DFT results

Within r²SCAN, Ba2UMnS2O4 (space group I4/mmm, #139) (remark: doubtful: the cell and its end members may not have kept one structure) is found to have an energy of mixing from Ba2UMnO6 and Ba2UMnS6 in the Fm-3m structure of 52.22 meV/atom.